Simulation summary

Within r²SCAN+rVV10, Li3ZnInSi2 [Pmm2, No. 25] is found to have an atomic volume of 16 Å3/atom.

ordered CuAs0.5P1.5 [P-1, No. 2] was studied in r2SCAN meta-GGA, where its ρ equals 4.87 g/cm³, its energy above the convex hull of competing phases equals 32 meV atom⁻¹ and its cohesive energy E_c equals 3.57 eV/atom.

Within r2SCAN meta-GGA, Ca3MnN3H [P63/m, No. 176] is found to have an atomic volume of 14 Å3/atom.

Within r2SCAN meta-GGA, Er2RhIr [P4/mmm, No. 123] is found to have a ρ of 13.67 g/cm³, an energy above the convex hull of competing phases of 13 meV atom⁻¹ and a DOS at E_F of 0.43 per eV per atom.

NaLi5B2N4 [P-1, No. 2] was studied in HSE06 hybrid DFT, where its magnetic moment per atom equals 0.0 Bohr magnetons per atom.

Within a test of r²SCAN's magnetic order (no splitting calculated), NaPrMn2Se4 [Imma, No. 74] is found to have a HSE06-calculated average altermagnetic (AM) splitting of opposite-spin bands of 0.000 eV.

Within DFT (PBE), K3VS4 [Cmc21, No. 36] (no spin) is found to have a ρ of 2.11 g/cm³ and a cohesive energy E_c of 3.70 eV/atom.

Within vdW-DF3-opt2, Bi2CuO2Br3 [Cmcm, No. 63] is found to have a magnetic moment per atom of 0.0 Bohr magnetons per atom.